Computed values

Formula  Space group  Method  Maximum polar-mode LO frequency ω$_{LO}$ [cm⁻¹]
AgFeC$_2$O$_6$  R-3  r2SCAN+U and HSE06  1558
Sr$_3$P$_3$N$_7$  P2/c  r2SCAN  1169
strontium indium nitride (Sr$_3$InN$_3$)  P6$_3$/m  r2SCAN  569
PuOF  P4/nmm  r2SCAN and HSE06  527
barium manganese vanadium oxide (BaMn$_2$V$_2$O$_8$)  R-3  r2SCAN+U and HSE06  969
NaPTeO$_5$  P-1  r2SCAN  1207
GeO2  C2  r2SCAN  983
molybdenum fluoride (MoF$_3$)  R-3c  r2SCAN+U and HSE06  633